DFT results

| crystal | symmetry | case | functional | remark | result |
|---|---|---|---|---|---|
| Sr3Al2O6 | I4/mmm | - | PET-MAD-S 1.6+D3(BJ) (machine-learned potential) | - | elastic constant C44 76.88 GPa; Poisson's ratio (Hill average) 0.251; longitudinal speed of sound in a polycrystal 6.927 km/s; transverse speed of sound in a polycrystal 3.994 km/s; elastic Debye temperature 565.2 K |
| Pt4Se3S5 | P3m1 | - | HSE06+D3(BJ) | doubtful: it relaxed to a cell whose proportions differ from the given one's by over 8%; without LO-TO splitting | highest zone-center phonon frequency 367 cm⁻¹ |
| tetragonal CdK2SiO4 | I-4, no. 82 | - | r2SCAN+D3(BJ)-ATM | without LO-TO splitting | highest zone-center phonon frequency 885 cm⁻¹ |
| Hf2Ge | I4/mcm | - | r2SCAN+SOC | - | volume 19.2 Å³ per atom |
| rhombohedral In2CdSiO6 | R-3, no. 148 | - | DFT-HSE06 | - | calculated band gap 2.81 eV |
| orthorhombic FeCr2 | Cmcm, no. 63 | - | optB88-vdW | - | net magnetic moment 0.50 μB per atom |
| monoclinic BiGaK2O4 | P2/m, no. 10 | - | vdW-DF3-opt2 | - | transverse speed of sound in a polycrystal 2.611 km/s; elastic Debye temperature 352.9 K |
| tetragonal CdMgGe2As4 | I-4, no. 82 | +1% [100] uniaxial strain | DFT-PBEsol | without LO-TO splitting | highest zone-center phonon frequency 290 cm⁻¹ |
| tetragonal MgNaCsSe2 | I-4m2, no. 119 | - | HSE06+BSE | - | median energy of the optical transitions 5.227 eV |
| CuHg2InSe4 | I-42m | - | PET-OMat-S (machine-learned potential) | without LO-TO splitting | highest zone-center phonon frequency 184 cm⁻¹ |
| orthorhombic AgNa3O2 | Ibam, no. 72 | - | DFT-PBEsol | - | formation energy -1.04 eV per atom |
| rhombohedral AuYSe2 | R-3m, no. 166 | - | WC | - | volume 29.6 Å³ per atom |
| tetragonal Mg2GeSiAs4 | I-4, no. 82 | cell parameters taken from Mg2SnSiAs4 | DFT-r2SCAN | - | lowest optical phonon at the zone centre (negative if imaginary) 86.90 cm⁻¹; mean electronic relative permittivity 9.813; long-wavelength refractive index (mean over directions) 3.133 |
| SbInF6 | R-3 | - | revTPSS | doubtful: it includes the strain energy of another functional's geometry | formation energy -2.34 eV per atom |
| CuNiGe3O8 | Cm | - | DFT-PBEsol | doubtful: the gap is so narrow that the bands may be inverted | mean electron effective mass 4.04 electron masses |
| AlGaN2 | R3m | +0.8% biaxial strain in the (0001) plane | vdW-DF-C09 | - | energy relative to the unstrained cell 1.924 meV/atom; mean in-plane stress, positive in tension 3.375 GPa |
| tetragonal BeCdSSe | P-4m2, no. 115 | - | DFT-r2SCAN | - | mean electron effective mass 0.21 electron masses |
| Sc2GeSe | P63/mmc | - | DFT-r2SCAN | - | volume 21.1 Å³ per atom |
| orthorhombic LaGeN2F | Cmcm, no. 63 | - | PET-OMat-S (machine-learned potential) | without LO-TO splitting | highest zone-center phonon frequency 923 cm⁻¹ |
| trigonal K2FrF3 | P-3m1, no. 164 | +2.4% [0001] uniaxial strain | DFT-HSE06 | - | volume 22.9 Å³ per atom |
| trigonal HfWNbC3 | P3m1, no. 156 | - | BEEF-vdW | - | density of states within about 0.2 eV of the Fermi level 0.472 states/eV per atom |
| orthorhombic AgMn3Ca2Ge4 | C222, no. 21 | - | DFT (LDA) | - | density of states within about 0.4 eV of the Fermi level 0.666 states/eV per atom; spin polarisation near the Fermi level -24.53 %; largest spin moment on one atom 3.890 μB |
| monoclinic Hf3Ba3Sb5P | Cm, no. 8 | - | r2SCAN+SOC | - | density of states within about 0.4 eV of the Fermi level 0.221 states/eV per atom |
| tetragonal AgEuTeF | P4/nmm, no. 129 | - | DFT-r2SCAN | - | volume 22.3 Å³ per atom |